DFT results

formula; case; method; remark; result
the aqueous cleavage of the Hf-N bond of Hf(OH)3-NH2 (a cluster model of the oxidised surface of a nitride of Hf) by HF with H3O⁺; 3 further explicit waters, etchant at 1 mol/L, its parts already together, a path on which the metal first binds the new group; ωB97M-V/SMD//B3LYP-D4; "this method missed its lab check; the change with temperature is unreliable; the metal has fewer neighbors than in many solids, so may react far more easily than its film; the metal may hold too few waters; ωB97M-V's barriers on metals are below measured ones"; "Δ‡G at 80 °C (greatest increase from the reactants or any preceding local minimum) 40.7 kJ/mol; common logarithm of the transition-state theory (TST) rate per bond per second with 1 molar pre-associated etchant at 80 °C 6.8"
aqueous cleavage of the Si-O bond of Si(OH)3-OAs(OH)2 (a cluster model of arsenic-doped oxide) by HF with H3PO4; microsolvated by 3 additional H2O, c(preassociated etchant) = 1 mol/L, associative path; ωB97M-V/SMD//B3LYP-D4; "this method missed its lab check; the change with temperature is unreliable"; "Δ‡G at 80 °C (greatest increase from the reactants or any preceding local minimum) 65.3 kJ/mol; common logarithm of the transition-state theory (TST) rate per bond per second with 1 molar pre-associated etchant at 80 °C 3.2; Δ‡G at 160 °C (greatest increase from the reactants or any preceding local minimum) 84.3 kJ/mol; common logarithm of the transition-state theory (TST) rate per bond per second with 1 molar pre-associated etchant at 160 °C 2.8"
H2O2-mediated Sn–O bond scission in the SnO model cluster Sn(OH)-OSnOH in water without cleavage of the etchant's O–O bond; extra explicit waters: 3, etchant: 1 M, path: new group binds to the metal first; ωB97M-V/SMD//B3LYP-D4; "this method missed its lab check; the change with temperature is unreliable; the metal has fewer neighbors than in many solids, so may react far more easily than its film; the metal may hold too few waters; ωB97M-V's barriers on metals are below measured ones; forms with a further bridge, which can be much lower, were left out"; "Δ‡G at 80 °C (greatest increase from the reactants or any preceding local minimum) 39.3 kJ/mol; log₁₀(k_TST/s⁻¹) per bond (80 °C, [etchant] = 1 M) 7.1"
aqueous-phase scission of the Si-O linkage by F⁻ in the Si(CH3)(OH)2-OSiH3 cluster representing a low-κ organosilicate dielectric; 2 additional explicit water molecules, 1 M etchant, associative mechanism; ωB97M-V/SMD//B3LYP-D4; "this method missed its lab check; the change with temperature is unreliable"; "Δ‡G at 80 °C (greatest increase from the reactants or any preceding local minimum) 57.9 kJ/mol; log₁₀(k_TST/s⁻¹) per bond (80 °C, [etchant] = 1 M) 4.3"
Zn-O bond cleavage in Zn(OH)(H2O)2-OGa(OH)2(H2O) (a cluster model for In, Ga, Zn or Sn oxides such as IGZO or ITO) by aqueous H3PO4; extra explicit waters: 3, etchant: 1 M, path: new group binds to the metal first; ωB97M-V/SMD//B3LYP-D4; "this method missed its lab check; the change with temperature is unreliable; the metal has fewer neighbors than in many solids, so may react far more easily than its film; the metal may hold too few waters; ωB97M-V's barriers on metals are below measured ones; forms with a further bridge, which can be much lower, were left out"; "Δ‡G at 80 °C (greatest increase from the reactants or any preceding local minimum) 35.6 kJ/mol; log₁₀(k_TST/s⁻¹) per bond (80 °C, [etchant] = 1 M) 7.6; Δ‡G at 160 °C (greatest increase from the reactants or any preceding local minimum) 38.8 kJ/mol; log₁₀(k_TST/s⁻¹) per bond (160 °C, [etchant] = 1 M) 8.3"
Si-Ge bond breaking by F⁻(aq) in SiGe modeled as a Si(SiH3)2(OH)-GeH3 cluster; 3 additional explicit water molecules, 1 M etchant, associative mechanism; ωB97M-V/SMD//B3LYP-D4; "this method missed its lab check; the change with temperature is unreliable; a lower path may exist; ωB97M-V's barriers for Ge and SiGe are far above those from measured etch rates"; "Δ‡G at 80 °C (greatest increase from the reactants or any preceding local minimum) 57.3 kJ/mol; log₁₀(k_TST/s⁻¹) per bond (80 °C, [etchant] = 1 M) 4.4"
aqueous oxidation of the Ge-Ge bond of GeH-Ge at a corner of a ten-atom cage cut from germanium and capped with H, as on a (111) face (a cluster model of germanium) by H2O2; oxidation by a one-step mechanism, 1 mol dm⁻³ etchant, 3 explicit water molecules added; ωB97M-V/SMD//B3LYP-D4; "this method missed its lab check; the change with temperature is unreliable; B3LYP-D4 and ωB97M-V disagree, so the saddle may be misplaced; probably too high, as this functional overestimates saddles with a long O-O bond; ωB97M-V's barriers for Ge and SiGe are far above those from measured etch rates"; "Δ‡G at 80 °C (greatest increase from the reactants or any preceding local minimum) 185.8 kJ/mol; log₁₀(k_TST/s⁻¹) per bond (80 °C, [etchant] = 1 M) -14.6"
aqueous cleavage of the Si-H bond of SiH(CH3)2-H (a cluster model of hydrogen-rich SiC or SiCO) by water; microsolvated by 3 additional waters, in pure water, direct adduct-free channel; ωB97M-V/SMD//B3LYP-D4; "this method missed its lab check; the change with temperature is unreliable"; "Δ‡G at 80 °C (greatest increase from the reactants or any preceding local minimum) 158.6 kJ/mol; base-10 logarithm of the per-bond Eyring rate (s⁻¹) in neat water at 80 °C -10.6; Δ‡G at 160 °C (greatest increase from the reactants or any preceding local minimum) 172.1 kJ/mol; base-10 logarithm of the per-bond Eyring rate (s⁻¹) in neat water at 160 °C -7.8"
aqueous cleavage of the Si-N bond of the silicon oxynitride cluster model Si(OSiH3)(NH2)2-NHSiH3 by two HF; microsolvated by 3 additional H2O, c(preassociated etchant) = 1 mol/L, associative path; ωB97M-V/SMD//B3LYP-D4; "this method missed its lab check; the change with temperature is unreliable; probably overstates the barrier, as another protonated group would leave first; another path, with a much lower barrier, may be taken instead; ωB97M-V's Si-N barriers are far below those from measured etch rates"; "Δ‡G at 80 °C (greatest increase from the reactants or any preceding local minimum) 27.1 kJ/mol; common logarithm of the transition-state theory (TST) rate per bond per second with 1 molar pre-associated etchant at 80 °C 8.9"
Si-Ge bond breaking by H2O, with assistance from H3PO4, in the water-solvated Si(GeH3)3-GeH3 cluster model of SiGe; 3 more waters included explicitly, 1 mol dm⁻³ etchant, proceeds directly with no adduct; ωB97M-V/SMD//B3LYP-D4; "this method missed its lab check; the change with temperature is unreliable; rough, as its top isn't a saddle; ωB97M-V's barriers for Ge and SiGe are far above those from measured etch rates"; "Δ‡G at 80 °C (greatest increase from the reactants or any preceding local minimum) 150.1 kJ/mol; log₁₀(k_TST/s⁻¹) per bond (80 °C, [etchant] = 1 M) -9.3; Δ‡G at 160 °C (greatest increase from the reactants or any preceding local minimum) 165.9 kJ/mol; log₁₀(k_TST/s⁻¹) per bond (160 °C, [etchant] = 1 M) -7.1"